First-principles data

single Ca atom on freestanding monolayer 1H-MoTe2 with a V_Mo defect, at the highest point of the minimum-energy path through the sheet
functional: r²SCAN+rVV10
distance from the sheet's mid-plane: 2.31 Å
QTAIM charge of Ca: 1.41 e
Hirshfeld magnetic moment of Ca: 0.00 μ_B
spin moment of the whole cell (N↑ − N↓): 0.0 μ_B
shortest Ca–Te distance d_min: 2.80 Å
structural deformation energy of the sheet: 2.09 eV